Computed values

Within r²SCAN, the $\mathrm{S_{Cl}}$ defect in Rb$_{2}$KRhCl$_{6}$ (space group P$\bar{3}$m1) (1 in 18) is found to have a net spin moment of the cell of 1 μB and a largest spin moment on one atom of 0.465 μB.

Within PBEsol+SOC, the $\mathrm{Mn_{Hf}}$ defect in zircon-type HfSiO$_{4}$ (1 in 6) is found to have a net spin moment of the cell of 2.999 μB, a largest spin moment on one atom of 3.235 μB and a largest orbital moment on one atom, in size of 0.064 μB.

Within AM05, the $\mathrm{K_{Sc}}$ defect in monoclinic wolframite ScNbO$_{4}$ (1 in 8) is found to have a net spin moment of the cell of 1.999 μB and a largest spin moment on one atom of 0.402 μB.

Within r²SCAN, the neutral $\mathrm{Va_{H}}$ defect in Cs$_{3}$CoH$_{6}$ (space group Fm$\bar{3}$m) (30-atom cell) is found to have a net spin moment of the cell of 1 μB and a largest spin moment on one atom of 0.823 μB.

Within BEEF-vdW, the $\mathrm{Sb_{S}}$ defect (next to 2 Cr) in LaCrS$_{3}$ (space group Pnma) (1 in 24) (remark: doubtful: the moment doesn't fit the electron count, so bands are partly filled on this k-mesh) is found to have a net spin moment of the cell of 24.78 μB and a largest spin moment on one atom of 3.093 μB.

Pb substituting for Au in RbAuSe (space group Cmcm) (1 in 8) was studied in LDA, where its net spin moment of the cell equals 1 μB and its largest spin moment on one atom equals 0.494 μB.

The $\mathrm{Ru_{Bi}}$ defect in Bi$_{2}$Si$_{3}$O$_{9}$ (space group P6$_{3}$/m) (1 in 4) was studied in BLYP+U, where its net spin moment of the cell equals 0.999 μB and its largest spin moment on one atom equals 0.779 μB.

The $\mathrm{I_{Te}}$ defect (next to 6 Li and 3 Na) in NaLiTe (space group P$\bar{6}$2m) (1 in 9) was studied in N12 (remark: doubtful: the moment doesn't fit the electron count, so bands are partly filled on this k-mesh), where its net spin moment of the cell equals 0.628 μB and its largest spin moment on one atom equals 0.017 μB.

Within r2SCAN+rVV10, the $\mathrm{Cl_{O}}$ defect in BaMnCO$_{3}$F$_{2}$ (space group P6$_{3}$/m) (1 in 18) is found to have a net spin moment of the cell of 29 μB and a largest spin moment on one atom of 4.315 μB.

Within PBEsol, the neutral $\mathrm{Cu_{In}}$ defect (next to 6 Co) in CoCuIn$_{2}$ (space group P6/mmm) (36-atom cell) (remark: doubtful) is found to have a net spin moment of the cell of 11.02 μB.

Within Hartree-Fock, the neutral $\mathrm{Va_{Ga}}$ defect (site 1 of 2) in Ga$_{3}$AlB$_{4}$N$_{8}$ (space group Cm) (32-atom cell) is found to have a net spin moment of the cell of 1 μB and a largest spin moment on one atom of 0.714 μB.

The $\mathrm{La_{Sc}}$ defect in ScCu$_{2}$O$_{4}$ (space group C2/c) (1 in 4) was studied in HISS (remark: doubtful: the cell isn't fully relaxed), where its net spin moment of the cell equals 4 μB and its largest spin moment on one atom equals 0.742 μB.